Computed values

Formula & Case & Theory & Stretched B-O bond length in the TS geometry (bond breaking) [Å] & Magnitude of the imaginary vibrational wavenumber at the saddle point, slab kept rigid [cm-1] & Transition-state net Bader charge of the adsorbate [e] & ZPE difference between transition state and initial state [eV] \\
\hline
splitting of surface-bound BOC(CH₃)(CHC(CH₃)(O)) into surface-bound acac and one B adatom on the (321) face of Mo & acac: acetylacetonate & rev-vdW-DF2 & 2.04 & 203 & -1.76 & -0.04 \\